Computed values

Crystal; System; Theory; Remark; Stable charge state throughout the Si band gap [e]
near-interface V_O at Si(001)/SiO2, interface model 2; in the amorphous SiO2, 0.2 Å away from interface 1; HISS; "one site in one model; shallow levels aren't counted"; 0.00
a regular Si-Si bond with added NH near the interface of Si4O5N2 on Si(001); 1.0 Å into the Si from interface 1; HSE06; "one site in one model; shallow levels aren't counted; a lower structure may be missing"; 0.00
interstitial H near the interface of HfO2 on Si(001); 2.2 Å into the amorphous HfO2 from interface 1, the upper (001) face of Si against HfO2, bonded to 1 O at charge +1, bonded to 1 Hf + 1 Si at charge -1; HSE06; "one site in one model; shallow levels aren't counted"; 1
O vacancy near an interface of the HfO2/SiO2/Si(001) stack; 1.3 Å into amorphous SiO2 from interface 4, the lower (001) face of Si against SiO2, site bonded to 2 Si; TASK; "one site in one model; shallow levels aren't counted"; 0.00